| Crystal | Space group | Functional | Formation energy per atom [eV atom⁻¹] |
|---|---|---|---|
| Hg2GeSe4 | I-4 | r2SCAN+rVV10 | -0.29 |